Calculated properties

Ta3W5 (R32) by EAM (force field) => volume 17.3 Å³ per atom